Simulation summary

(101) surface of α-cristobalite SiO$_2$ with 4.9 Q³ silanols/nm², band of the bend of OH bonded to Si (the 3rd highest in wavenumber of 3 such; one mode per cell) at the reacting site after the step O-H* + Mo(NtBu)2(NMe2)2 → O-Mo(NtBu)2(NMe2)* + HNMe2, 1.6 nm² cell by PBEsol (remark: such values missed their lab check in r2SCAN+rVV10; the product may have lower forms; less sure, as it couples to atoms that were held) → harmonic wavenumber 891 cm-1
a-InGaZnO$_4$ obtained at a quenching rate of 270 K ps⁻¹, Zn atom (bonded to 4 O; 1.94 Å from the defect) at an O vacancy (charge +2; the missing O was bonded to 2 In and 2 Zn; nearest metals Zn at 1.6 Å, Zn at 1.9 Å, In at 2.5 Å, In at 2.6 Å and Ga at 3.0 Å) by LAK on r2SCAN geometries (remark: such values missed their lab check; a learned potential made the glass; includes a lasting rearrangement of the glass) → quadrupole coupling C_Q of ⁶⁷Zn 21.1 MHz
an isolated pair of neutral Mg and Si atoms, lowest electronic state found, relative to the separate atoms by scalar-relativistic CCSD(T) (remark: not checked against measurements) → interaction energy (1.4 Å apart) 13.07 eV, interaction energy (1.5 Å apart) 9.474 eV, interaction energy (1.6 Å apart) 6.555 eV, interaction energy (1.8 Å apart) 2.636 eV, interaction energy (2 Å apart) 0.539 eV, interaction energy (2.2 Å apart) -0.453 eV
monoclinic (P21/c) HfO2, clamped to the polar phase's (111) plane at -3% biaxial strain, in its own lowest orientation by r²SCAN (remark: not checked against measurements; the monoclinic phase is strongly distorted) → mean static permittivity (at fixed strain) 19.1, static permittivity normal to the film (at fixed strain, with its long axis at about 55° to the film's normal, its twofold axis at about 55° to the film's normal and the normal within its acute angle) 18.7, mean optical permittivity 4.54, lowest principal static permittivity (at fixed strain) 14.4, middle principal static permittivity (at fixed strain) 18.8, highest principal static permittivity (at fixed strain) 24.2